Computed values

| Formula | Space group | System | Functional | Remark | Result |
|---|---|---|---|---|---|
| alpha-Si3N4 | P31c | O substituting for N (site 4 of 4), 1 in 16 | vdW-DF2 | doubtful: it includes the strain energy of another functional's geometry | substitution energy E_sub 1.58 eV |
| HgCd2S3 | P3m1 | under -1% of biaxial strain in the (0001) plane ({111} on the underlying cubic axes) | hybrid DFT (HSE06) | - | calculated largest gap near E_F 1.321 eV; calculated occupied-unoccupied gap 1.321 eV |
| NbTa2N3 | Pmc21 | neutral boron interstitial, 24-atom cell, from the pure elements | WC | doubtful: it includes the strain energy of another functional's geometry | formation energy 4.16 eV |
| W2NbS4Se2 | Cm | substitutional bromine impurity at the sulfur site (site 3 of 4), 1 in 12 | PET-MAD-S 1.6 (machine-learned potential) | doubtful: it includes the strain energy of another functional's geometry | substitution energy E_sub 0.73 eV |